Simulation summary

1. Ta<sub>2</sub>RuAlN<sub>2</sub> [P4/nmm]: DFT (PBEsol) elastic constant C33 270.1 GPa, elastic constant C44 10.03 GPa, Poisson's ratio (Hill average) 0.366
2. Sc2SeS [P63/mmc]: DFT (PBEsol) elastic constant C33 177.7 GPa, elastic constant C44 89.06 GPa, Poisson's ratio (Hill average) 0.256, longitudinal speed of sound in a polycrystal 6.289 km/s, transverse speed of sound in a polycrystal 3.601 km/s, elastic Debye temperature 452.4 K
3. SrHSI [P63mc]: DFT (PBEsol) elastic constant C33 24.91 GPa, elastic constant C44 11.28 GPa, Poisson's ratio (Hill average) 0.347, longitudinal speed of sound in a polycrystal 2.949 km/s, transverse speed of sound in a polycrystal 1.428 km/s, elastic Debye temperature 156.2 K
4. Mo<sub>3</sub>Cu<sub>2</sub> [I4/mmm]: DFT (PBEsol) elastic constant C33 331.9 GPa, elastic constant C44 81.99 GPa, Poisson's ratio (Hill average) 0.337, longitudinal speed of sound in a polycrystal 5.835 km/s, transverse speed of sound in a polycrystal 2.892 km/s, elastic Debye temperature 401.9 K
5. AlNiP [P4/nmm]: hybrid DFT (HSE06) elastic constant C33 303.4 GPa, elastic constant C44 80.84 GPa, Poisson's ratio (Hill average) 0.369, longitudinal speed of sound in a polycrystal 6.396 km/s, transverse speed of sound in a polycrystal 2.910 km/s, elastic Debye temperature 415.4 K
6. Ir<sub>3</sub>Se<sub>8</sub> [R-3]: DFT (PBEsol) elastic constant C33 152.9 GPa, elastic constant C44 81.34 GPa, Poisson's ratio (Hill average) 0.222, longitudinal speed of sound in a polycrystal 4.335 km/s, transverse speed of sound in a polycrystal 2.591 km/s, elastic Debye temperature 318.8 K
7. ordered Sn<sub>0.5</sub>Si<sub>0.5</sub>Pb<sub>3</sub> [P3m1]: hybrid DFT (HSE06) elastic constant C33 63.02 GPa, elastic constant C44 12.71 GPa, Poisson's ratio (Hill average) 0.319, longitudinal speed of sound in a polycrystal 2.625 km/s, transverse speed of sound in a polycrystal 1.354 km/s, elastic Debye temperature 134.6 K
8. BaCaZn [P4/nmm]: DFT (PBEsol) elastic constant C33 31.38 GPa, elastic constant C44 12.65 GPa, Drude plasma energy (mean over directions) 3.353 eV, Drude plasma energy (in the basal plane) 3.670 eV, Drude plasma energy (along c) 2.607 eV, resistivity times mean free path, ρλ (mean over directions) 17.96 10⁻¹⁶ Ω m²
9. BeCd3Te4 [I-42m]: DFT (r2SCAN) elastic constant C33 59.78 GPa, elastic constant C44 24.57 GPa, Poisson's ratio (Hill average) 0.319, longitudinal speed of sound in a polycrystal 3.510 km/s, transverse speed of sound in a polycrystal 1.810 km/s, elastic Debye temperature 190.9 K
10. SrSe<sub>3</sub> [P-42<sub>1</sub>m]: DFT (PBEsol) elastic constant C33 71.80 GPa, elastic constant C44 26.85 GPa, Poisson's ratio (Hill average) 0.233, longitudinal speed of sound in a polycrystal 3.729 km/s, transverse speed of sound in a polycrystal 2.200 km/s, elastic Debye temperature 249.5 K
11. CaSc<sub>2</sub>Cu<sub>3</sub> [P4/mmm]: DFT (PBEsol) elastic constant C33 125.4 GPa, elastic constant C44 34.76 GPa, Poisson's ratio (Hill average) 0.294, longitudinal speed of sound in a polycrystal 4.928 km/s, transverse speed of sound in a polycrystal 2.661 km/s, elastic Debye temperature 337.8 K
12. CaCu<sub>2</sub>Si [P6<sub>3</sub>/mmc]: hybrid DFT (HSE06) elastic constant C33 108.3 GPa, elastic constant C44 18.96 GPa, Poisson's ratio (Hill average) 0.258, longitudinal speed of sound in a polycrystal 5.174 km/s, transverse speed of sound in a polycrystal 2.955 km/s, elastic Debye temperature 371.8 K
13. GeSb2Se2Te2 [R-3m]: DFT-LDA elastic constant C33 85.46 GPa, elastic constant C44 56.41 GPa, Poisson's ratio (Hill average) 0.253, longitudinal speed of sound in a polycrystal 3.985 km/s, transverse speed of sound in a polycrystal 2.292 km/s, elastic Debye temperature 255.4 K
14. Hf2Sn [I4/mcm]: DFT (PBEsol) elastic constant C33 239.4 GPa, elastic constant C44 75.86 GPa, Poisson's ratio (Hill average) 0.273, longitudinal speed of sound in a polycrystal 4.155 km/s, transverse speed of sound in a polycrystal 2.321 km/s, elastic Debye temperature 276.3 K
15. Sr<sub>4</sub>La<sub>2</sub>AlInO<sub>2</sub> [I4/mmm]: hybrid DFT (HSE06) elastic constant C33 98.20 GPa, elastic constant C44 45.84 GPa, Poisson's ratio (Hill average) 0.204, longitudinal speed of sound in a polycrystal 4.587 km/s, transverse speed of sound in a polycrystal 2.795 km/s, elastic Debye temperature 306.3 K
16. Sc2TiGaC [P4/mmm]: HISS elastic constant C33 332.0 GPa, elastic constant C44 108.2 GPa, Poisson's ratio (Hill average) 0.170, longitudinal speed of sound in a polycrystal 7.929 km/s, transverse speed of sound in a polycrystal 5.002 km/s, elastic Debye temperature 646.6 K